LaFCl2 in R3m, +1% uniaxial strain along [1-100] by r2SCAN+D3(BJ) (remark: doubtful: two programs disagree under rev-vdW-DF2) -> calculated smallest direct gap 4.806 eV
C<sub>8</sub>H<sub>8</sub>O<sub>2</sub>Se<sub>2</sub> in P-1, triclinic by r2SCAN+D3(BJ) -> electron effective mass m* 2.08 m₀
KBiHf2O6 in R3 by DFT-r2SCAN -> strong-absorption onset (α = 10 μm⁻¹) 4.387 eV, power reflection coefficient at 589 nm 14.46 %, real refractive index (589 nm) 2.227, imaginary refractive index (589 nm) 0.000, real refractive index (193 nm) 2.597, imaginary refractive index (193 nm) 1.421
Ba<sub>2</sub>MgNZn in P4/mmm, tetragonal by SCAN+rVV10 -> DOS near E<sub>F</sub> (about ±0.2 eV) 0.630 states/eV per atom
TaNb3AsP3 in Cm by PET-MAD-S 1.6 (machine-learned potential) -> bulk modulus K 166 GPa
Al<sub>3</sub>Ni<sub>3</sub>RuTi in Amm2, orthorhombic, -1.6% uniaxial strain parallel to [100] by DFT-r2SCAN -> longest Ti bond length in the first coordination shell 2.963 Å, average Poisson strain 0.470 %
Pb3WO6 in Fm-3m, at 3 GPa by DFT-r2SCAN -> lattice parameter a 8.540 Å, theoretical density 9.614 g cm⁻³, mean nearest-neighbor separation 2.179 Å, min. Pb–1NN distance 2.360 Å, longest Pb bond length in the first coordination shell 3.028 Å, dilatation ΔV/V -2.333 %
Cu<sub>3</sub>GaTe<sub>4</sub> in I-42m, tetragonal, using the Ag<sub>3</sub>GaTe<sub>4</sub> cell parameters by DFT-r2SCAN -> DOS near E<sub>F</sub> (about ±0.2 eV) 0.760 states/eV per atom, polycrystalline shear modulus in the Voigt-Reuss-Hill approximation 15.33 GPa, polycrystalline Young's modulus (Hill) 37.61 GPa, C<sub>11</sub> 36.56 GPa, C<sub>12</sub> 16.05 GPa, C<sub>13</sub> 15.79 GPa
C<sub>4</sub>Ta<sub>7</sub>Zr in Pm, monoclinic by HSEsol -> calculated bandgap 0.00 eV
Al<sub>6</sub>Ni<sub>5</sub> in Immm, orthorhombic by HSE12s -> cell volume per atom 12.4 Å^3/atom
In4GaAlP6 in Cm by DFT-PBEsol -> cell volume per atom 23.6 Å^3/atom
Cr2Co3 in I4/mmm by DFT-r2SCAN (remark: doubtful) -> highest spin moment of any atom 1.628 μ_B
Bi<sub>4</sub>La<sub>5</sub>Sb in Immm, orthorhombic by DFT-r2SCAN -> cell volume per atom 36.6 Å^3/atom
CdPbSSe in Cm, monoclinic by DFT-r2SCAN (remark: doubtful: it includes the strain energy of another functional's geometry) -> E<sub>form</sub> -0.64 eV per atom
Tl3AsS3 in R3m by HSE06@PBE -> calculated smallest direct gap 1.284 eV
AgCu<sub>6</sub>Ni in P2/m, monoclinic, under an applied pressure of 5 GPa by HSEsol+SOC -> calculated bandgap 0.00 eV
Co<sub>2</sub>MnRh<sub>5</sub> in I4/mmm, tetragonal by DFT-HSE06 -> DOS near E<sub>F</sub> (about ±0.2 eV) 0.557 states/eV per atom, near-E<sub>F</sub> spin polarization -15.05 %, highest spin moment of any atom 4.142 μ_B
Ge<sub>4</sub>Ir<sub>3</sub> in R-3m, rhombohedral by DFT-PBEsol -> cell volume per atom 16.5 Å^3/atom
Li2Sc2SiS6 in Cc by DFT-PBEsol -> cell volume per atom 21.0 Å^3/atom
BaBiNaO<sub>6</sub>Ti in F-43m, cubic, under biaxial strain of +0.5% in the (001) plane by SCAN+rVV10 -> calculated bandgap 1.07 eV
As<sub>2</sub>CuO<sub>6</sub>Pt in R3, rhombohedral by MACE-MPA-0 (machine-learned potential) -> cell volume per atom 13.7 Å^3/atom
B<sub>3</sub>CNi<sub>8</sub> in P422, tetragonal, under biaxial strain of +2.4% in the (110) plane by SevenNet-l3i5 (machine-learned potential) -> elastic strain energy 11.15 meV per atom, direction-averaged in-plane stress σ<sub>ip</sub> (positive for tension) 8.169 GPa
Cd<sub>4</sub>CsKNa<sub>2</sub>P<sub>4</sub> in I4mm, tetragonal by PET-OMAD-S (machine-learned potential) -> C<sub>44</sub> 9.02 GPa, ν (Hill average) 0.248, longitudinal acoustic velocity (polycrystalline average) 2.983 km/s, transverse acoustic velocity v<sub>T</sub> in polycrystalline form 1.727 km/s, Debye temperature derived from elastic moduli 193.8 K
Mg4Sn3 in Immm by HISS -> DOS near E<sub>F</sub> (about ±0.2 eV) 0.303 states/eV per atom
As<sub>3</sub>Be<sub>4</sub>Cs in P4/mmm, tetragonal, +3% uniaxial deformation along [001], cell otherwise fixed by DFT-HSE06 -> electron effective mass m* 0.36 m₀
AgRhRu<sub>6</sub> in P2/m, monoclinic by DFT-PBEsol -> average distance from the Rh site to its 12 nearest neighbors 2.713 Å
Fe3Ge2 in R-3m, spins parallel by DFT-PBEsol (remark: doubtful) -> near-E<sub>F</sub> spin polarization -56.06 %
rutile O<sub>2</sub>V, +2.4% uniaxial deformation along [110], cell otherwise fixed by vdW-DF-cx -> magnetic moment 0.33 μB/atom
IrNi<sub>5</sub> in C2/m, monoclinic by DFT-PBEsol -> lattice parameter a 7.927 Å, b-axis length 3.535 Å, unit cell dimension c 5.006 Å, theoretical density 12.15 g cm⁻³, mean nearest-neighbor separation 2.479 Å, β angle of the conventional unit cell 108.8 degrees
Al<sub>2</sub>Ir<sub>3</sub>Rh<sub>3</sub> in Pmmm, orthorhombic by MACE-MPA-0 (machine-learned potential) -> bulk modulus K 251 GPa
Pt<sub>5</sub>SbSc in P4/mmm, tetragonal, under an applied pressure of 3 GPa by PET-OMat-S (machine-learned potential) -> cell volume per atom 17.4 Å^3/atom
Ir3Rh3Pt2Al8 in Fmm2, Fmm2 order with 43% unlike pairs by DFT-r2SCAN -> theoretical density 11.37 g cm⁻³, mean nearest-neighbor separation 2.590 Å, lattice parameter a 6.476 Å, b-axis length 8.203 Å, unit cell dimension c 16.40 Å